Simulation summary

1. gas-phase dissociation Si(NMe2)2(OiPr) → Si(NMe2)(OiPr) + NMe2: r2SCAN-D4//ωB97X-D3(BJ) (remark: not checked against measurements) bond dissociation energy at 0 K 1.91 eV
2. the gas-phase dissociation SiH3(NEtMe) → SiH3 + NEtMe: ωB97M-V//ωB97X-D3(BJ) (remark: not checked against measurements) bond dissociation energy at 0 K 3.80 eV